DFT results

* trigonal Hg$_3$S$_2$Te (P3m1, trigonal), (11-20) slab, 6.6 Å thick film: PBE+D3(BJ) (remark: doubtful: it includes the strain energy of another functional's geometry) specific surface energy 0.3 J m⁻²